First-principles data

Formula, Symmetry, System, Functional, Remark, Result, experiment
Mg2(BO3)(OH), Pna21, -, r2SCAN+rVV10, -, crystal density 2.96 g/cc; energy relative to the most stable decomposition products 41 meV atom⁻¹; atomisation energy per atom 5.53 eV per atom, -
Ag2Co(SO4)F3, P1, -, HSE06, -, calculated energy band gap 1.99 eV, -
AgBaZnO3, P21/c, -, "the learned potential PET-MAD, at its own relaxed structure and not DFT's", -, volume V after geometry optimisation with a machine-learned force field 16.22 A^3/atom; ML-potential energy of formation for structures optimised with the same potential -1.546 eV per atom; MLIP energy above competing phases (MLIP-relaxed structures) 100 meV atom⁻¹, -
NdInVN3, Imm2, -, r2SCAN, 4f levels left out, calculated energy band gap 0.00 eV, -
In2RuO5, P-3c1, -, r2SCAN, -, ΔH_f -1.50 eV per atom, -
CaSbAs2, P-1, (101) surface, r2SCAN+rVV10, -, surface formation energy 0.62 J/m², -
MnFeRuSn, I-4m2, -, r2SCAN, -, net magnetic moment μ 0.00 μB per atom, -
Ca2In2O5, Pnma, -, TASK, -, calculated min. direct gap minus E_g (TASK mGGA) 0.00 eV, -
SrTiO2(TeO3), P21/c, -, r2SCAN, -, crystal density 5.34 g/cc; energy relative to the most stable decomposition products 64 meV atom⁻¹; atomisation energy per atom 5.38 eV per atom, -
SrCaGe2O6, Pmc21, -, r2SCAN, -, crystal density 5.70 g/cc; atomisation energy per atom 5.28 eV per atom, -
Na3Os2Sb5, P1, -, r2SCAN, -, net magnetic moment μ 0.00 μB per atom, -
NaAgCuAuS2, P4/nmm, -, r2SCAN, -, net magnetic moment μ 0.00 μB per atom, -
Ca2VO4, Pbca, -, r2SCAN+U, -, calculated energy band gap 0.98 eV, -
rocksaline MgWN2, -, -, r2SCAN, -, ΔH_f -1.07 eV per atom, -
Pd7B3, P63mc, (11-20) surface, r2SCAN, -, surface formation energy 1.64 J/m², -
WSiB, P63mc, -, r2SCAN, -, atomic volume 12.1 A^3/atom, -
1T'-WS2, P21/m, -, r2SCAN+rVV10, -, calculated energy band gap 0.00 eV, "WS2 (phase not stated): band gap 1.35 eV (298 K, bulk)"
PdSc2O4, I4/mmm, -, r2SCAN, -, atomic volume 11.6 A^3/atom, -
Al3O5, P-1, -, r2SCAN, -, crystal density 3.34 g/cc; energy relative to the most stable decomposition products 43 meV atom⁻¹; atomisation energy per atom 6.18 eV per atom, -
TiVO4(NO3), Pcca, -, r2SCAN+rVV10, -, atomic volume 13.5 A^3/atom, -
cyclododecasulfur (S), -, (111) surface, r2SCAN+D4, -, surface formation energy 0.12 J/m², -
Cs2SnI4, Cmce, -, r2SCAN+rVV10, -, ΔH_f -1.25 eV per atom, -
VMo3S8, P-6m2, "j: 0.0, double counting: fixed, bands: r2scan, kelvin: 600", "r2SCAN+DMFT at 600 K with J = 0 eV and a fixed double counting, paramagnetic", -, charge gap of the paramagnetic DMFT solution 0.0 eV; mass renormalisation factor within DMFT 1.26; γ_DMFT per f.u. 9.6 mJ/(mol K²); largest long-lived local moment along one axis in paramagnetic DMFT 0.22 Bohr magnetons; largest equal-time local moment along one axis in DMFT 1.61 Bohr magnetons, -
FeTiN, P4/nmm, -, r2SCAN, -, ΔH_f -1.21 eV per atom, -